Task: estimate the DFT (r2SCAN) result for Ti2AlC MAX phase (space group No. 194).
Answer: ρ_calc 4.04 g/cm3, E_hull (compound itself excluded from the hull) -13 meV/atom, cohesive energy 5.94 eV per atom and density of states at the Fermi energy 0.31 per eV per atom
As measured, it has a density of 4.11 g/cm³.